Y<sub>2</sub>PtGeSi (C2/m, monoclinic) by r²SCAN -> number of electrons in occupied 4d states per Y atom 2.1, DOS-weighted average of E − E<sub>F</sub> over occupied Y 4d states -2.63 eV, number of electrons in occupied 5d states per Pt atom 8.9, DOS-weighted average of E − E<sub>F</sub> over occupied Pt 5d states -4.02 eV, number of electrons in occupied 4s states per Ge atom 1.3, DOS-weighted average of E − E<sub>F</sub> over occupied Ge 4s states -8.99 eV
LaMgAgZn (F-43m) by r²SCAN -> shear elastic modulus 20.5 GPa, Young's modulus of elasticity 55.0 GPa, Poisson coefficient 0.34, density ρ 6.12 g/cc, incompressibility K 58.6 GPa, A^U 0.01
BiPdIrO<sub>6</sub> (P4<sub>2</sub>nm, tetragonal) by r²SCAN -> Fermi-level density of states g(E<sub>F</sub>) in the presence of SOC 0.26 per eV per atom
Hf2Zn2C (R-3m) by r²SCAN -> density of states at the Fermi level 0.29 per eV per atom